First-principles data

| Formula | System | Functional | Remark | (+2/0) charge transition level above the Si VBM [eV] | (+1/0) charge transition level above the Si VBM [eV] |
|---|---|---|---|---|---|
| regular Si-Si bond with added 2 H near the interface of nitrided SiO2 on Si(001) | Si side of interface 1, d = 1.2 Å | HISS | one site in one model; one charge is only metastable; the same calculation in HSE06 missed its lab check | -0.18 | -1.08 |